initially clean Rh(111) after adsorption of 4.0 S atoms per nm², in-plane supercell area: 0.75 nm2
functional: r²SCAN+rVV10
remark: r2SCAN+rVV10's magnetism here may be an artefact
mean Bader charge (added S bonded to 3 Rh, in an hcp hollow): -0.28 e
mean S-Rh bond length (added S bonded to 3 Rh, in an hcp hollow): 2.243 Å